Simulation summary

Calculations on TiNi$_6$Ga (#123) with MACE-MPA-0 (machine-learned potential) yield a formation energy from the elements of -0.4 eV per atom.
Calculations on Sc4CuO7 (C2/m) with MACE-MPA-0 (machine-learned potential) yield a formation energy from the elements of -3.0 eV per atom.